{"compound": "quartz (SiO2)", "space_group": "No. 154", "system": "Al_Si-H_i complex, total magnetic moment 1 μB for q = +1 and 0 μB for q = 0", "method": "DD-r²SCAN", "remark": "such barriers missed their lab check, and real ones can be far lower", "Marcus capture barrier (hole capture at charge 0) [eV]": 0.01}
{"compound": "Si", "system": "Sn_Si-Te_Si complex, total magnetic moment 0 μB for q = +2 and 1 μB for q = +1", "method": "r2SCAN", "remark": "other motions may carry the capture; depends on the cell's size; such barriers missed their lab check, and real ones can be far lower", "Marcus capture barrier (electron capture at charge +2) [eV]": 0.89}
{"compound": "wurtzite AlN", "space_group": "P63mc", "system": "Zn on Al's site next to a vacancy of Al, net spin 3 μB at charge +1 and 2 μB at charge 0", "method": "HISS", "remark": "the same atoms are lower as another defect; the spin is unsure; may be a broken-symmetry spin state; such barriers missed their lab check, and real ones can be far lower", "Marcus capture barrier (hole capture at charge 0) [eV]": 0.00}
{"compound": "monoclinic HfO2", "system": "W_Hf-V_Hf complex, net spin moment: 1 μB for charge +1, 0 μB for charge 0, metastable defect configuration for charge 0", "method": "DD-r²SCAN", "remark": "one charge is never the lowest (negative U); such barriers missed their lab check, and real ones can be far lower", "Marcus capture barrier (electron capture at charge +1) [eV]": 1.10}